At the r2SCAN+rVV10 level, rhombohedral GeAs$_{2}$Te$_{4}$ (R-3m, #166) (biaxially strained by +1% in the (0001) plane) shows an E(ε) − E(0) of 1.618 meV atom⁻¹ and a mean in-plane stress σ$_{∥}$ (positive = tensile) of 0.939 GPa.

At the PET-MAD-S 1.6+D3(BJ) (machine-learned potential) level, trigonal MgZnSe$_{2}$ (P3m1, #156) (uniaxially strained by +1.5% along [0001]) shows an E(ε) − E(0) of 1.535 meV atom⁻¹ and a stress along the uniaxial loading direction (positive for tension) of 1.312 GPa.

At the MACE-MPA-0 (machine-learned potential) level, trigonal Sc$_{9}$Al$_{3}$N$_{2}$ (P-3m1, #164) (biaxially strained by +3% in the (0001) plane) shows an E(ε) − E(0) of 19.86 meV atom⁻¹ and a mean in-plane stress σ$_{∥}$ (positive = tensile) of 5.369 GPa.

At the r2SCAN meta-GGA level, trigonal RbCdSbCl$_{6}$ (P312, #149) ((0001)-plane biaxial strain: +2.4%, cell clamped out of plane) shows an E(ε) − E(0) of 4.512 meV atom⁻¹ and a mean in-plane stress σ$_{∥}$ (positive = tensile) of 1.076 GPa.

According to PET-OMAD-S (machine-learned potential), Cu3Mo13 (Amm2) (+1.5% shear strain between [100] and [001]) has an E(ε) − E(0) of 0.889 meV atom⁻¹ and a stress in shear of 1.277 GPa.

According to PET-OMat-S (machine-learned potential), tetragonal FeNi$_{9}$Zn$_{2}$ (P4/mmm, #123) ((001)-plane biaxial strain: -3%, cell clamped out of plane) has an E(ε) − E(0) of 26.62 meV atom⁻¹ and a mean in-plane stress σ$_{∥}$ (positive = tensile) of -13.54 GPa.

At the r2SCAN meta-GGA level, Sn4Si9C (Cm) (+1.6% uniaxial strain along [001], other dimensions held) shows an E(ε) − E(0) of 2.860 meV atom⁻¹ and a stress along the uniaxial loading direction (positive for tension) of 2.647 GPa.

According to PET-OMat-S (machine-learned potential), trigonal Ti$_{5}$Mo$_{4}$ (P-3m1, #164) (biaxially strained by -1.2% in the (10-10) plane) has an E(ε) − E(0) of 1.697 meV atom⁻¹ and a mean in-plane stress σ$_{∥}$ (positive = tensile) of -1.554 GPa.

According to MACE-MPA-0 (machine-learned potential), trigonal CsTlTaCl$_{6}$ (P3m1, #156) ((0001)-plane biaxial strain: +3%, cell clamped out of plane) (remark: doubtful: it relaxed to a cell whose proportions differ from the given one's by over 8%) has an E(ε) − E(0) of 5.795 meV atom⁻¹ and a mean in-plane stress σ$_{∥}$ (positive = tensile) of 0.748 GPa.

At the DFT (PBEsol) level, monoclinic Sn$_{2}$Ge$_{2}$SeTe$_{3}$ (Cm, #8) (+1.5% shear, axes [010] and [001]) shows an E(ε) − E(0) of 0.673 meV atom⁻¹ and a stress in shear of 0.521 GPa.

According to PET-MAD-S 1.6 (machine-learned potential), Ga5P2AsSb2 (I-4m2) (-3% biaxial strain in the (001) plane) has an E(ε) − E(0) of 14.66 meV atom⁻¹ and a mean in-plane stress σ$_{∥}$ (positive = tensile) of -3.358 GPa.

At the DFT (PBEsol) level, orthorhombic RuIrO$_{4}$ (Pmn2$_{1}$, #31) (biaxially strained by +1.2% in the (001) plane) shows an E(ε) − E(0) of 2.934 meV atom⁻¹ and a mean in-plane stress σ$_{∥}$ (positive = tensile) of 3.857 GPa.

At the PET-OMat-S (machine-learned potential) level, rhombohedral Mn$_{2}$Ni$_{3}$ (R-3m, #166) (biaxially strained by -1.2% in the (10-10) plane) shows an E(ε) − E(0) of 3.809 meV atom⁻¹ and a mean in-plane stress σ$_{∥}$ (positive = tensile) of -4.768 GPa.

According to GFN1-xTB (tight binding), trigonal Ga$_{2}$InPAs$_{2}$ (P3m1, #156) ((0001)-plane biaxial strain: +3%, cell clamped out of plane) has an E(ε) − E(0) of 17.97 meV atom⁻¹ and a mean in-plane stress σ$_{∥}$ (positive = tensile) of 3.696 GPa.

At the PET-MAD-S 1.6+D3(BJ) (machine-learned potential) level, trigonal WMoSSe$_{2}$Te (P3m1, #156) (biaxially strained by +2% in the (0001) plane) shows an E(ε) − E(0) of 10.27 meV atom⁻¹ and a mean in-plane stress σ$_{∥}$ (positive = tensile) of 3.817 GPa.

According to r2SCAN+D3(BJ), triclinic C$_{4}$H$_{8}$N$_{10}$O$_{8}$ (P-1, #2) (biaxially strained by +0.8% in the (010) plane) has an E(ε) − E(0) of 0.108 meV atom⁻¹ and a mean in-plane stress σ$_{∥}$ (positive = tensile) of 0.224 GPa.